Computed values

We ran r²SCAN + T-matrix and Boltzmann transport on Br(C) in diamond (C) (defect charge +1, concentration 1e20 cm⁻³, carrier-phonon scattering not included) (remark: this method missed its lab check on dopants that give free carriers) and found that its mean phonon-defect scattering rate from the force-constant change alone (4 THz) is 1.6 ns⁻¹, its mean phonon-defect scattering rate from the force-constant change alone (6 THz) is 10 ns⁻¹, its mean phonon-defect scattering rate from the force-constant change alone (8 THz) is 49 ns⁻¹, its mean phonon-defect scattering rate from the force-constant change alone (12 THz) is 260 ns⁻¹, its mean phonon-defect scattering rate from the force-constant change alone (16 THz) is 140 ns⁻¹ and its mean phonon-defect scattering rate from the force-constant change alone (24 THz) is 120 ns⁻¹. We ran PBEsol (partly with r²SCAN force constants) + T-matrix and Boltzmann transport on Mo(i) in 4H-SiC (4H stacking, 1 × 10²⁰ uncharged defects per cubic centimetre) (remark: the same calculation in r2SCAN missed its lab check; from a small supercell, whose images affect the defect strongly; the force constants are rough) and found that its mean phonon-defect scattering rate from the force-constant change alone (2 THz) is 0.15 ns⁻¹, its mean phonon-defect scattering rate from the force-constant change alone (3 THz) is 0.81 ns⁻¹, its mean phonon-defect scattering rate from the force-constant change alone (4 THz) is 3.0 ns⁻¹, its mean phonon-defect scattering rate from the force-constant change alone (6 THz) is 53 ns⁻¹, its mean phonon-defect scattering rate from the force-constant change alone (8 THz) is 150 ns⁻¹ and its mean phonon-defect scattering rate from the force-constant change alone (12 THz) is 180 ns⁻¹. When Ta on Ga's site in β-Ga2O3 in C2/m (octahedral Ga site, charge +2, no free-carrier scattering, 1e20 defects/cm³) is calculated with HSE06 (partly with r²SCAN force constants) + T-matrix and Boltzmann transport (remark: the same calculation in r2SCAN missed its lab check on dopants that give free carriers; the defect's scattering is probably a little low), the mean phonon-defect scattering rate from the force-constant change alone (1.5 THz) is 4.5 ns⁻¹, the mean phonon-defect scattering rate from the force-constant change alone (2 THz) is 23 ns⁻¹, the mean phonon-defect scattering rate from the force-constant change alone (3 THz) is 130 ns⁻¹, the mean phonon-defect scattering rate from the force-constant change alone (4 THz) is 97 ns⁻¹ and the mean phonon-defect scattering rate from the force-constant change alone (6 THz) is 74 ns⁻¹. We ran r²SCAN + T-matrix and Boltzmann transport on Ru(Ga) in cubic GaAs (defect charge +1, concentration 1e20 cm⁻³, carrier-phonon scattering not included) (remark: this method missed its lab check on dopants that give free carriers; the defect's scattering is probably a little low) and found that its mean phonon-defect scattering rate from the force-constant change alone (0.5 THz) is 0.0063 ns⁻¹, its mean phonon-defect scattering rate from the force-constant change alone (1 THz) is 0.11 ns⁻¹, its mean phonon-defect scattering rate from the force-constant change alone (1.5 THz) is 1.0 ns⁻¹, its mean phonon-defect scattering rate from the force-constant change alone (2 THz) is 7.0 ns⁻¹, its mean phonon-defect scattering rate from the force-constant change alone (3 THz) is 17 ns⁻¹ and its mean phonon-defect scattering rate from the force-constant change alone (4 THz) is 4.0 ns⁻¹. When P(O) in rock-salt MgO (charge-neutral paramagnetic centers with 1 unpaired electron, N_def = 1×10^20 cm^-3) is calculated with HSE06 (partly with r²SCAN force constants) + T-matrix and Boltzmann transport (remark: the same calculation in r2SCAN missed its lab check; leaves out scattering by the defect's spin or reorientation; the change in the bonds probably reaches beyond the atoms calculated), the mean phonon-defect scattering rate from the force-constant change alone (2 THz) is 1.9 ns⁻¹, the mean phonon-defect scattering rate from the force-constant change alone (3 THz) is 13 ns⁻¹, the mean phonon-defect scattering rate from the force-constant change alone (4 THz) is 62 ns⁻¹, the mean phonon-defect scattering rate from the force-constant change alone (6 THz) is 330 ns⁻¹, the mean phonon-defect scattering rate from the force-constant change alone (8 THz) is 220 ns⁻¹ and the mean phonon-defect scattering rate from the force-constant change alone (12 THz) is 250 ns⁻¹. When Zr(Al) in alpha-Al2O3 in R-3c, no. 167 (defect charge +1, concentration 1e20 cm⁻³, carrier-phonon scattering not included) is calculated with PBEsol (partly with r²SCAN force constants) + T-matrix and Boltzmann transport (remark: the same calculation in r2SCAN missed its lab check on dopants that give free carriers; the defect's scattering is probably a little low), the mean phonon-defect scattering rate from the force-constant change alone (2 THz) is 0.53 ns⁻¹, the mean phonon-defect scattering rate from the force-constant change alone (3 THz) is 3.2 ns⁻¹, the mean phonon-defect scattering rate from the force-constant change alone (4 THz) is 14 ns⁻¹, the mean phonon-defect scattering rate from the force-constant change alone (6 THz) is 160 ns⁻¹, the mean phonon-defect scattering rate from the force-constant change alone (8 THz) is 110 ns⁻¹ and the mean phonon-defect scattering rate from the force-constant change alone (12 THz) is 110 ns⁻¹. We ran r²SCAN + T-matrix and Boltzmann transport on Ti(i) in c-Si (defect charge +1, spin moment 3 μ_B, concentration 1·10²⁰ cm⁻³, neglecting scattering by free electrons and holes) (remark: this method missed its lab check on dopants that give free carriers; leaves out scattering by the defect's spin or reorientation) and found that its mean phonon-defect scattering rate from the force-constant change alone (1 THz) is 0.021 ns⁻¹, its mean phonon-defect scattering rate from the force-constant change alone (1.5 THz) is 0.12 ns⁻¹, its mean phonon-defect scattering rate from the force-constant change alone (2 THz) is 0.44 ns⁻¹, its mean phonon-defect scattering rate from the force-constant change alone (3 THz) is 4.5 ns⁻¹, its mean phonon-defect scattering rate from the force-constant change alone (4 THz) is 52 ns⁻¹ and its mean phonon-defect scattering rate from the force-constant change alone (6 THz) is 130 ns⁻¹. We ran r²SCAN + T-matrix and Boltzmann transport on As(P) in zinc-blende InP in F-43m, no. 216 (uncharged defects, concentration 1×10^20 cm^-3) (remark: this method missed its lab check) and found that its mean phonon-defect scattering rate from the force-constant change alone (0.5 THz) is 0.00065 ns⁻¹, its mean phonon-defect scattering rate from the force-constant change alone (1 THz) is 0.019 ns⁻¹, its mean phonon-defect scattering rate from the force-constant change alone (1.5 THz) is 0.39 ns⁻¹, its mean phonon-defect scattering rate from the force-constant change alone (2 THz) is 6.5 ns⁻¹ and its mean phonon-defect scattering rate from the force-constant change alone (3 THz) is 4.1 ns⁻¹.